r²SCAN run on LaSn2 (Cmmm) finished: shear modulus = 27.6 GPa, Young's modulus = 70.0 GPa, Poisson ratio = 0.27, density = 7.01 g/cm³, hydrostatic bulk modulus = 46.4 GPa, universal anisotropy index = 1.5
r²SCAN run on BF3Mg3O3 (P6_3/m) finished: shear modulus = 67.2 GPa, Young's modulus = 169 GPa, Poisson ratio = 0.26, density = 3.02 g/cm³, hydrostatic bulk modulus = 116 GPa, universal anisotropy index = 0.37 [lab value: density 2.96 g/cm³ (nocerine)]